DFT results

compound  space group  system  functional  remark  result
Mg2TeSe  Cm  self-trapped hole  r2SCAN+rVV10  no self-trapped carrier was found  polaron self-trapping energy 0.00 eV
Sr2GaSbO6  I4/m  self-trapped electron  r2SCAN  no self-trapped carrier was found  polaron self-trapping energy 0.00 eV
ZrSnS₃  Pnma  self-trapped hole  r2SCAN+rVV10  no self-trapped carrier was found  polaron self-trapping energy 0.00 eV
Mg₃HgS₄  P4̄3m  self-trapped hole  r2SCAN  -  polaron self-trapping energy 0.22 eV; level position above the VBM 1.17 eV; strain energy of the distorted lattice 0.95 eV
SrCaZnP2  Cmc21  self-trapped hole  r2SCAN  no self-trapped carrier was found  polaron self-trapping energy 0.00 eV
BaZnPF  P4/nmm  self-trapped electron  r2SCAN  no self-trapped carrier was found  polaron self-trapping energy 0.00 eV
KH  Fm-3m  self-trapped hole  r2SCAN  -  polaron self-trapping energy 0.85 eV; level position above the VBM 3.92 eV; strain energy of the distorted lattice 3.07 eV
Y₃ScO₆  Ia3̄  self-trapped hole  r2SCAN  -  polaron self-trapping energy 0.50 eV; level position above the VBM 1.46 eV; strain energy of the distorted lattice 0.96 eV